formula & system & theory & remark & Gibbs energy barrier at 25 °C (largest rise from the reactants or any minimum reached first, even off the path) [kJ/mol] & log10 of the Eyring rate per bond in s⁻¹ (25 °C, in pure water) \\
\hline
silicon nitride wet-etch step in which H2O cleaves the Si-N bond of the model cluster Si(NH$_{2}$)$_{3}$-NHSiF$_{3}$ in aqueous solution & in neat water with 3 additional explicit waters, associative route & LC-ωPBE-D3(BJ)/SMD//B3LYP-D4 & this method missed its lab check; probably overstates the barrier, as another protonated group would leave first; ωB97M-V's Si-N barriers are far below those from measured etch rates & 99.9 & -4.7 \\